PdSe (P42/m): theory against experiment

Band gap: calculated: DFT-PBEsol 0.00 eV; DFT (LDA) 0.00 eV; DFT-r2SCAN 0.00 eV; DFT-HSE06 0.28 eV; r2SCAN+rVV10 0.00 eV; rSCAN 0.00 eV; r2SCANh 0.26 eV; HSE06 with spin-orbit coupling 0.28 eV; RPBE 0.00 eV; DFT-PBE 0.00 eV; SCAN 0.00 eV; OFR2 0.00 eV; AM05 0.00 eV; vdW-DF-cx 0.00 eV | measured: 0.2 eV (thermal gap)
Density: calculated: DFT-PBE 7.513 g/cm³; r2SCAN+rVV10 7.78 g/cm³; DFT-HSE06 7.75 g/cm³; r2SCANh 7.74 g/cm³; DFT-r2SCAN 7.68 g/cm³; DFT-PBEsol 7.898 g/cm³ | measured: 7.8 g/cm³
Lattice constant c: calculated: DFT-PBEsol 6.914 Å; DFT-PBE 7.009 Å; DFT-r2SCAN 6.96 Å | measured: 6.91 Å (B34)